Calculated properties

A Te-for-Ag substitution (Te<sub>Ag</sub>) in 3R-InAgO<sub>2</sub> (14.3% Te-doped) was studied in HSE12s, where its net spin moment of the cell equals 1 μB and its largest spin moment on one atom equals 0.210 μB.

A Hf-for-Zn substitution (Hf<sub>Zn</sub>) in chalcopyrite ZnSiAs<sub>2</sub> (I-42d) (25% Hf-doped) was studied in DFT-r2SCAN (remark: doubtful: the moment doesn't fit the electron count, so bands are partly filled on this k-mesh), where its net spin moment of the cell equals 1.459 μB and its largest spin moment on one atom equals 0.575 μB.

Within DFT-r2SCAN, a neutral In-on-Mn antisite in MnIn2GeO6 (R3) (40-atom cell) (remark: doubtful: the moment doesn't fit the electron count, so bands are partly filled on this k-mesh) is found to have a net spin moment of the cell of 14.99 μB and a largest spin moment on one atom of 4.277 μB.

A Mn-for-Sc substitution (Mn<sub>Sc</sub>) in AlScO<sub>3</sub> perovskite (Pnma) (1 out of 8) was studied in DFT-PBEsol (remark: doubtful: the cell isn't fully relaxed), where its net spin moment of the cell equals 4 μB and its largest spin moment on one atom equals 3.337 μB.

Within PBEsol+U, Fe substituting for Mn in a sheet of Mn2NiO8 (1 in 6) is found to have a net spin moment of the cell of 7 μB and a largest spin moment on one atom of 1.522 μB.

Within r2SCAN+rVV10, a Cr-for-Fe substitution (Cr<sub>Fe</sub>) (site 1 of 4) in tetragonal NiPtCo<sub>4</sub>Fe<sub>4</sub> (P4mm) (1 out of 16) (remark: doubtful) is found to have a net spin moment of the cell of 80.2 μB.

Within DFT-r2SCAN, a Se-for-Cl substitution (Se<sub>Cl</sub>) (site 1 of 6) in monoclinic TcKCl<sub>3</sub> (Cc) (1 out of 24) is found to have a net spin moment of the cell of 1 μB and a largest spin moment on one atom of 0.428 μB.

A neutral missing Zn atom (v<sub>Zn</sub>) in tetragonal ZnGdAsO (P4/nmm) (supercell size: 32 atoms) was studied in DFT-r2SCAN (remark: doubtful), where its net spin moment of the cell equals 55.78 μB and its largest spin moment on one atom equals 6.914 μB.

Within DFT-HSE06, a N-for-S substitution (N<sub>S</sub>) (next to 1 Hf and 2 V) in a sheet of VHf<sub>2</sub>S<sub>4</sub>Te<sub>2</sub> (1 out of 12) is found to have a net spin moment of the cell of 4 μB and a largest spin moment on one atom of 1.775 μB.

Within DFT-PBEsol, a Ca-for-Gd substitution (Ca<sub>Gd</sub>) in pyrochlore Ti<sub>2</sub>Gd<sub>2</sub>O<sub>7</sub> (1 out of 8) is found to have a net spin moment of the cell of 48 μB and a largest spin moment on one atom of 6.736 μB.

Within DFT-r2SCAN, a Sn-for-Sb substitution (Sn<sub>Sb</sub>) (site 3 of 4) in monoclinic InNa<sub>3</sub>Sb<sub>2</sub> (P2<sub>1</sub>/c) (1 out of 16) is found to have a net spin moment of the cell of 1 μB and a largest spin moment on one atom of 0.267 μB.

A Se-for-N substitution (Se<sub>N</sub>) in hexagonal CuCNS (P6<sub>3</sub>mc) (1 out of 8) was studied in PBEsol+SOC, where its net spin moment of the cell equals 0.999 μB, its largest spin moment on one atom equals 0.279 μB and its largest orbital moment on one atom, in size equals 0.016 μB.

Within DFT-HSE06, the neutral Zn self-interstitial (Zn<sub>i</sub>) in trigonal Zn<sub>4</sub>Cd<sub>2</sub>S<sub>3</sub>Se<sub>3</sub> (P3m1) (supercell size: 48 atoms) (remark: doubtful) is found to have a net spin moment of the cell of 0.000 μB.

Y substituting for Hf in HfGeO4 (P4/nbm) (1 in 8) was studied in DFT-r2SCAN, where its net spin moment of the cell equals 1 μB and its largest spin moment on one atom equals 0.039 μB.

A Se-for-Br substitution (Se<sub>Br</sub>) in rhombohedral Zn<sub>2</sub>RbBO<sub>3</sub>Br<sub>2</sub> (R32) (1 out of 8) was studied in optPBE-vdW, where its net spin moment of the cell equals 1.004 μB and its largest spin moment on one atom equals 0.500 μB.

Within DFT-r2SCAN, a Gd-for-In substitution (Gd<sub>In</sub>) in chalcopyrite InCuSe<sub>2</sub> (1 out of 8) is found to have a net spin moment of the cell of 7 μB and a largest spin moment on one atom of 6.804 μB.